Simulation summary

crystal, space group, system, method, γ_surf [J/m²]
TiSiGe, P2/c, "(001) surface, 12.0 Å film", SevenNet-0 (machine-learned potential), 1.0